First-principles data

Ba4In2Te2Se5 [P4/mbm], Nd on In's site by r²SCAN+rVV10 with HSE06 band edges (remark: further charges may be stable; 4f levels left out) -> transition level above valence band (+1/0) 0.16 eV, transition level below conduction band (+1/0) 2.50 eV